Relaxed structures from a DFT study of Mg on Ga's site at the P core of the Lomer edge dislocation in GaP (F-43m)

They can include metastable forms and reference structures, such as a clean host or a free molecule. Learned potentials proposed many of the starting structures, and made any amorphous part.

The defect in the dipole's cell (Ga279MgP280, charge -1), relaxed in r2SCAN:
560
Lattice="19.1433 -19.3605 -1.9294 19.1434 19.3605 1.9258 0 0 15.4207" pbc="T T T"
P 33.323 -4.833 -0.063
Ga 19.18 -17.289 -0.002
P 17.363 -15.87 -0.002
P 21.194 -15.91 -0.002
Ga 19.657 -11.773 -0.002
Ga 23.497 -11.803 -0.002
Ga 15.908 -11.672 -0.002
Ga 12.145 -11.507 -0.002
P 25.494 -10.457 -0.002
P 21.594 -10.389 -0.003
P 10.206 -10.254 -0.001
P 14.077 -10.261 -0.002
P 17.821 -10.337 -0.002
Ga 8.292 -6.413 -0.001
Ga 12.118 -6.414 -0.002
Ga 15.871 -6.311 -0.002
Ga 19.592 -6.222 -0.002
Ga 23.452 -6.209 -0.003
Ga 27.389 -6.123 -0.003
Ga 31.335 -6.144 -0.029
P 10.206 -5.161 -0.001
P 6.457 -5.023 -0.001
P 13.955 -5.025 -0.002
P 17.657 -4.841 -0.002
P 21.468 -4.828 -0.002
P 25.354 -4.772 -0.002
P 29.351 -4.661 0.003
Ga 8.999 -1.189 -0.002
Ga 11.419 -1.191 -0.001
Ga 5.329 -0.787 -0.001
Ga 15.088 -0.791 -0.002
Ga 1.477 -0.708 0
Ga 18.944 -0.714 -0.002
Ga 22.83 -0.669 -0.002
Ga 26.781 -0.575 -0.002
Ga 31.873 -0.586 0.015
Ga 35.913 -0.639 0.002
P 18.817 -18.617 1.938
Ga 17.583 -14.512 1.925
Ga 21.402 -14.547 1.926
P 23.411 -13.198 1.926
P 19.543 -13.14 1.926
P 15.837 -12.995 1.926
Ga 10.205 -8.963 1.926
Ga 14.067 -8.968 1.926
Ga 17.824 -8.998 1.926
Ga 21.6 -8.998 1.925
Ga 25.491 -9.023 1.925
P 8.27 -7.703 1.927
P 12.14 -7.704 1.926
P 15.947 -7.626 1.926
P 19.69 -7.591 1.925
P 23.531 -7.614 1.925
P 27.42 -7.564 1.925
Ga 10.211 -3.881 1.926
Ga 6.584 -3.715 1.927
Ga 13.838 -3.716 1.926
Ga 17.463 -3.483 1.925
Ga 21.28 -3.452 1.925
Ga 25.211 -3.37 1.925
Mg 33.502 -3.331 1.927
Ga 29.339 -3.199 1.924
P 8.458 -2.428 1.926
P 11.966 -2.429 1.927
P 4.934 -2.124 1.927
P 15.495 -2.128 1.926
P 19.28 -2.065 1.926
P 23.134 -2.032 1.925
P 27.126 -1.928 1.925
P 31.42 -1.889 1.925
P 35.66 -1.939 1.925
Ga 7.863 1.833 1.927
Ga 12.555 1.831 1.926
Ga 3.891 2.016 1.927
Ga 16.528 2.012 1.926
Ga 20.387 2.059 1.925
Ga 24.173 2.12 1.925
Ga 34.523 2.106 1.924
Ga 27.7 2.579 1.925
Ga 31 2.575 1.924
P 10.21 2.983 1.927
P 5.995 3.332 1.927
P 14.425 3.328 1.927
P 18.373 3.439 1.926
P 22.191 3.492 1.926
P 25.755 3.774 1.925
P 32.946 3.77 1.924
P 29.35 4.125 1.924
Ga 8.272 7.414 1.927
Ga 12.147 7.415 1.926
Ga 16.063 7.555 1.926
Ga 19.899 7.589 1.926
Ga 23.646 7.693 1.925
Ga 27.409 7.856 1.925
P 10.206 8.877 1.927
P 14.065 8.899 1.927
P 17.964 8.969 1.927
P 21.734 9.025 1.926
P 25.478 9.101 1.925
Ga 16.079 13.143 1.905
Ga 19.948 13.147 1.928
Ga 23.68 13.053 1.925
P 18.074 14.537 1.935
P 21.896 14.521 1.927
P 29.351 -4.661 3.846
Ga 31.871 -0.585 3.835
Ga 35.913 -0.638 3.847
P 34.04 0.775 3.849
Ga 19.183 -17.287 3.861
P 17.363 -15.869 3.854
P 21.194 -15.909 3.857
Ga 19.657 -11.773 3.853
Ga 23.497 -11.803 3.853
Ga 15.908 -11.671 3.853
Ga 12.145 -11.506 3.854
P 25.494 -10.457 3.852
P 21.593 -10.389 3.853
P 10.206 -10.253 3.854
P 14.077 -10.26 3.854
P 17.82 -10.337 3.853
Ga 8.292 -6.413 3.854
Ga 12.118 -6.414 3.854
Ga 15.871 -6.31 3.853
Ga 19.593 -6.222 3.853
Ga 23.452 -6.208 3.853
Ga 27.389 -6.123 3.852
Ga 31.334 -6.144 3.877
P 10.206 -5.161 3.854
P 6.457 -5.023 3.854
P 13.955 -5.025 3.854
P 17.657 -4.841 3.853
P 21.468 -4.828 3.853
P 25.354 -4.772 3.851
P 33.322 -4.834 3.913
Ga 8.999 -1.189 3.854
Ga 11.419 -1.191 3.854
Ga 5.33 -0.787 3.856
Ga 15.088 -0.79 3.853
Ga 1.477 -0.708 3.855
Ga 18.944 -0.714 3.853
Ga 22.829 -0.669 3.853
Ga 26.781 -0.575 3.852
P 7.431 0.517 3.855
P 12.988 0.514 3.854
P 3.529 0.672 3.856
P 16.894 0.665 3.853
P 20.768 0.713 3.853
P 24.654 0.788 3.854
P 28.229 1.3 3.854
P 30.468 1.316 3.866
Ga 10.21 4.451 3.854
Ga 6.155 4.715 3.855
Ga 14.263 4.713 3.854
Ga 18.16 4.808 3.853
Ga 21.973 4.853 3.853
Ga 25.657 5.095 3.853
Ga 33.042 5.091 3.851
Ga 29.349 5.369 3.853
P 8.249 5.968 3.854
P 12.168 5.967 3.854
P 16.151 6.156 3.854
P 20.014 6.219 3.853
P 23.719 6.367 3.853
P 27.416 6.574 3.853
P 31.284 6.573 3.852
Ga 10.216 10.329 3.854
Ga 14.071 10.339 3.854
Ga 17.948 10.367 3.854
Ga 21.726 10.368 3.853
Ga 25.485 10.396 3.852
P 16.022 11.749 3.854
P 23.606 11.737 3.853
P 12.138 11.794 3.854
P 19.861 11.772 3.853
Ga 18.292 15.942 3.854
Ga 22.111 15.881 3.853
P 20.308 17.302 3.853
P 18.784 -18.645 5.779
Ga 17.58 -14.51 5.78
Ga 21.4 -14.548 5.784
P 23.409 -13.199 5.782
P 19.542 -13.14 5.781
P 15.836 -12.993 5.782
Ga 10.205 -8.962 5.781
Ga 14.068 -8.967 5.781
Ga 17.824 -8.997 5.781
Ga 21.599 -8.998 5.78
Ga 25.488 -9.025 5.78
P 8.271 -7.703 5.782
P 12.141 -7.704 5.781
P 15.947 -7.625 5.781
P 19.69 -7.591 5.781
P 23.531 -7.614 5.78
P 27.418 -7.568 5.779
Ga 10.206 -3.88 5.781
Ga 6.574 -3.714 5.781
Ga 13.837 -3.716 5.782
Ga 17.464 -3.483 5.78
Ga 21.286 -3.452 5.78
Ga 25.227 -3.373 5.778
Ga 33.469 -3.413 5.779
Ga 29.362 -3.235 5.774
P 8.45 -2.428 5.781
P 11.963 -2.43 5.782
P 4.915 -2.127 5.781
P 15.495 -2.129 5.781
P 19.284 -2.065 5.78
P 23.144 -2.033 5.78
P 35.549 -2.029 5.767
P 27.154 -1.929 5.779
P 31.547 -1.937 5.777
Ga 7.862 1.832 5.782
Ga 12.555 1.831 5.781
Ga 3.889 2.015 5.784
Ga 16.528 2.012 5.781
Ga 20.387 2.059 5.781
Ga 24.173 2.12 5.781
Ga 34.521 2.11 5.769
Ga 27.699 2.578 5.78
Ga 30.998 2.589 5.787
P 10.209 2.983 5.782
P 5.993 3.331 5.782
P 14.425 3.328 5.781
P 18.373 3.439 5.781
P 22.191 3.492 5.781
P 25.755 3.774 5.781
P 32.947 3.775 5.782
P 29.344 4.13 5.785
Ga 8.272 7.414 5.782
Ga 12.147 7.415 5.782
Ga 16.063 7.555 5.782
Ga 19.899 7.589 5.78
Ga 23.646 7.693 5.78
Ga 27.409 7.856 5.78
P 10.206 8.877 5.781
P 14.065 8.899 5.781
P 17.964 8.969 5.78
P 21.734 9.026 5.78
P 25.478 9.102 5.78
Ga 16.079 13.143 5.803
Ga 19.948 13.147 5.779
Ga 23.68 13.054 5.78
P 18.074 14.537 5.773
P 21.896 14.521 5.779
Ga 19.164 -17.305 7.709
P 17.361 -15.87 7.708
P 21.182 -15.919 7.708
Ga 19.656 -11.772 7.708
Ga 23.496 -11.803 7.708
Ga 15.909 -11.669 7.709
Ga 12.145 -11.504 7.709
P 25.494 -10.458 7.707
P 21.593 -10.389 7.708
P 10.206 -10.252 7.709
P 14.077 -10.259 7.709
P 17.821 -10.335 7.709
Ga 8.291 -6.412 7.709
Ga 12.118 -6.413 7.709
Ga 15.871 -6.31 7.709
Ga 19.594 -6.221 7.708
Ga 23.453 -6.209 7.707
Ga 27.384 -6.131 7.706
Ga 31.325 -6.14 7.707
P 10.205 -5.16 7.709
P 6.456 -5.022 7.709
P 13.955 -5.024 7.709
P 17.657 -4.84 7.708
P 21.47 -4.828 7.708
P 25.358 -4.772 7.707
P 33.344 -4.778 7.723
P 29.353 -4.664 7.707
Ga 8.994 -1.189 7.709
Ga 11.416 -1.19 7.709
Ga 5.319 -0.79 7.709
Ga 15.088 -0.791 7.708
Ga 1.461 -0.715 7.708
Ga 18.946 -0.715 7.708
Ga 22.832 -0.67 7.708
Ga 35.863 -0.68 7.698
Ga 26.785 -0.578 7.706
Ga 31.915 -0.585 7.7
P 7.424 0.514 7.709
P 12.988 0.513 7.708
P 3.515 0.667 7.709
P 16.894 0.664 7.708
P 20.77 0.712 7.708
P 24.657 0.785 7.708
P 34.04 0.784 7.704
P 28.23 1.296 7.707
P 30.471 1.295 7.707
Ga 10.208 4.449 7.709
Ga 6.153 4.714 7.71
Ga 14.263 4.712 7.709
Ga 18.161 4.806 7.708
Ga 21.974 4.853 7.708
Ga 25.657 5.095 7.708
Ga 33.043 5.094 7.709
Ga 29.347 5.374 7.711
P 8.248 5.966 7.709
P 12.167 5.965 7.709
P 16.152 6.154 7.708
P 20.015 6.219 7.708
P 23.719 6.368 7.708
P 27.413 6.577 7.71
P 31.283 6.574 7.708
Ga 10.204 10.312 7.718
Ga 14.072 10.328 7.713
Ga 17.961 10.35 7.716
Ga 21.729 10.367 7.707
Ga 25.485 10.396 7.707
P 16.036 11.723 7.72
P 23.607 11.737 7.708
P 12.125 11.768 7.721
P 19.863 11.77 7.707
Ga 18.259 15.908 7.7
Ga 22.086 15.88 7.706
P 20.268 17.298 7.705
P 18.783 -18.645 9.638
Ga 17.58 -14.511 9.636
Ga 21.4 -14.549 9.632
P 23.408 -13.2 9.634
P 19.541 -13.14 9.635
P 15.836 -12.993 9.635
Ga 10.205 -8.962 9.637
Ga 14.068 -8.967 9.637
Ga 17.824 -8.997 9.637
Ga 21.6 -8.998 9.635
Ga 25.488 -9.027 9.635
P 8.27 -7.703 9.637
P 12.14 -7.703 9.637
P 15.947 -7.625 9.637
P 19.691 -7.59 9.636
P 23.532 -7.614 9.635
P 27.419 -7.568 9.635
Ga 10.205 -3.88 9.637
Ga 6.572 -3.714 9.637
Ga 13.836 -3.716 9.637
Ga 17.465 -3.483 9.636
Ga 21.287 -3.452 9.636
Ga 25.228 -3.374 9.635
Ga 33.476 -3.384 9.635
Ga 29.36 -3.234 9.635
P 8.448 -2.428 9.636
P 11.962 -2.429 9.637
P 4.913 -2.128 9.637
P 15.495 -2.129 9.636
P 19.285 -2.065 9.636
P 23.146 -2.033 9.636
P 35.551 -2.033 9.634
P 27.155 -1.929 9.635
P 31.549 -1.93 9.635
Ga 7.856 1.83 9.637
Ga 12.554 1.83 9.636
Ga 3.881 2.011 9.637
Ga 16.529 2.011 9.636
Ga 20.389 2.058 9.635
Ga 24.175 2.117 9.635
Ga 34.522 2.111 9.635
Ga 27.7 2.575 9.635
Ga 31 2.573 9.635
P 10.206 2.98 9.636
P 5.987 3.328 9.636
P 14.425 3.326 9.636
P 18.374 3.437 9.636
P 22.193 3.49 9.635
P 25.757 3.772 9.635
P 32.943 3.771 9.635
P 29.35 4.122 9.635
Ga 8.267 7.408 9.639
Ga 12.146 7.408 9.638
Ga 16.065 7.549 9.638
Ga 19.904 7.583 9.638
Ga 23.646 7.693 9.635
Ga 27.407 7.86 9.635
P 10.202 8.867 9.641
P 14.065 8.892 9.638
P 17.969 8.959 9.641
P 21.735 9.025 9.635
P 25.476 9.104 9.636
Ga 16.103 13.143 9.636
Ga 19.957 13.139 9.634
Ga 23.68 13.054 9.635
P 18.082 14.533 9.633
P 21.894 14.521 9.635
P 33.344 -4.778 11.547
Ga 19.182 -17.288 11.556
P 17.363 -15.87 11.563
P 21.193 -15.91 11.559
Ga 19.656 -11.773 11.563
Ga 23.495 -11.805 11.562
Ga 15.908 -11.671 11.564
Ga 12.145 -11.506 11.564
P 25.493 -10.459 11.562
P 21.593 -10.389 11.562
P 10.206 -10.254 11.564
P 14.077 -10.26 11.564
P 17.82 -10.337 11.564
Ga 8.291 -6.412 11.565
Ga 12.118 -6.413 11.564
Ga 15.871 -6.31 11.564
Ga 19.594 -6.221 11.563
Ga 23.454 -6.209 11.563
Ga 27.384 -6.131 11.564
Ga 31.326 -6.14 11.562
P 10.205 -5.16 11.565
P 6.456 -5.022 11.565
P 13.955 -5.024 11.564
P 17.657 -4.84 11.564
P 21.47 -4.828 11.563
P 25.358 -4.772 11.564
P 29.353 -4.664 11.564
Ga 8.994 -1.189 11.564
Ga 11.416 -1.19 11.564
Ga 5.319 -0.79 11.566
Ga 15.088 -0.791 11.564
Ga 1.46 -0.715 11.568
Ga 18.946 -0.715 11.564
Ga 22.832 -0.67 11.563
Ga 35.862 -0.68 11.572
Ga 26.785 -0.578 11.565
Ga 31.914 -0.585 11.569
P 7.423 0.514 11.565
P 12.987 0.513 11.564
P 3.515 0.667 11.566
P 16.894 0.664 11.563
P 20.77 0.712 11.563
P 24.657 0.786 11.563
P 34.04 0.783 11.564
P 28.23 1.296 11.563
P 30.471 1.295 11.562
Ga 10.207 4.446 11.564
Ga 6.15 4.711 11.564
Ga 14.263 4.709 11.564
Ga 18.162 4.804 11.563
Ga 21.976 4.849 11.563
Ga 25.657 5.095 11.562
Ga 33.043 5.093 11.561
Ga 29.347 5.373 11.559
P 8.245 5.961 11.564
P 12.166 5.96 11.564
P 16.152 6.15 11.564
P 20.018 6.213 11.563
P 23.72 6.367 11.562
P 27.414 6.577 11.561
P 31.283 6.574 11.561
Ga 10.208 10.318 11.564
Ga 14.074 10.326 11.564
Ga 17.958 10.356 11.564
Ga 21.729 10.366 11.563
Ga 25.485 10.397 11.564
P 16.027 11.738 11.564
P 23.606 11.738 11.563
P 12.139 11.784 11.564
P 19.863 11.77 11.564
Ga 18.263 15.904 11.564
Ga 22.084 15.878 11.564
P 20.266 17.296 11.564
P 18.816 -18.618 13.479
Ga 17.583 -14.512 13.491
Ga 21.401 -14.548 13.49
P 23.41 -13.199 13.49
P 19.543 -13.14 13.491
P 15.836 -12.995 13.491
Ga 10.205 -8.963 13.492
Ga 14.068 -8.968 13.491
Ga 17.824 -8.998 13.491
Ga 21.6 -8.999 13.49
Ga 25.488 -9.025 13.49
P 8.271 -7.704 13.492
P 12.141 -7.704 13.491
P 15.947 -7.626 13.491
P 19.69 -7.591 13.491
P 23.531 -7.614 13.49
P 27.417 -7.568 13.491
Ga 10.206 -3.88 13.492
Ga 6.574 -3.714 13.493
Ga 13.837 -3.716 13.492
Ga 17.465 -3.483 13.491
Ga 21.286 -3.452 13.491
Ga 25.227 -3.372 13.492
Ga 33.469 -3.413 13.492
Ga 29.364 -3.234 13.497
P 8.45 -2.428 13.492
P 11.963 -2.429 13.491
P 4.915 -2.127 13.494
P 15.495 -2.129 13.491
P 19.284 -2.065 13.491
P 23.144 -2.033 13.491
P 35.549 -2.029 13.502
P 27.154 -1.929 13.492
P 31.548 -1.937 13.493
Ga 7.861 1.831 13.492
Ga 12.555 1.83 13.492
Ga 3.888 2.014 13.492
Ga 16.529 2.011 13.491
Ga 20.388 2.058 13.491
Ga 24.173 2.119 13.491
Ga 34.52 2.109 13.5
Ga 27.699 2.578 13.489
Ga 30.998 2.588 13.483
P 10.208 2.981 13.492
P 5.992 3.33 13.492
P 14.425 3.326 13.492
P 18.374 3.438 13.492
P 22.192 3.491 13.492
P 25.755 3.773 13.489
P 32.947 3.775 13.488
P 29.345 4.13 13.485
Ga 8.267 7.408 13.489
Ga 12.146 7.408 13.49
Ga 16.065 7.548 13.49
Ga 19.904 7.583 13.489
Ga 23.647 7.692 13.49
Ga 27.41 7.856 13.49
P 10.202 8.867 13.487
P 14.066 8.892 13.49
P 17.969 8.959 13.487
P 21.735 9.025 13.491
P 25.478 9.102 13.49
Ga 16.103 13.143 13.492
Ga 19.956 13.14 13.493
Ga 23.68 13.054 13.491
P 18.082 14.533 13.495
P 21.894 14.521 13.492
P 7.431 0.517 15.42
P 12.989 0.514 15.419
P 3.528 0.671 15.42
P 16.894 0.665 15.419
P 20.768 0.713 15.419
P 24.654 0.788 15.418
P 34.04 0.775 15.419
P 28.229 1.301 15.416
P 30.468 1.315 15.403
Ga 10.209 4.449 15.419
Ga 6.154 4.714 15.42
Ga 14.263 4.712 15.419
Ga 18.161 4.806 15.419
Ga 21.974 4.852 15.419
Ga 25.657 5.095 15.418
Ga 33.042 5.091 15.418
Ga 29.349 5.369 15.417
P 8.248 5.967 15.42
P 12.167 5.965 15.42
P 16.152 6.154 15.42
P 20.015 6.219 15.42
P 23.719 6.367 15.418
P 27.416 6.574 15.418
P 31.284 6.573 15.417
Ga 10.204 10.312 15.411
Ga 14.072 10.328 15.415
Ga 17.961 10.35 15.412
Ga 21.729 10.367 15.419
Ga 25.486 10.395 15.418
P 16.036 11.723 15.409
P 23.608 11.737 15.418
P 12.125 11.768 15.407
P 19.863 11.77 15.421
Ga 18.258 15.909 15.428
Ga 22.086 15.88 15.421
P 20.268 17.298 15.422
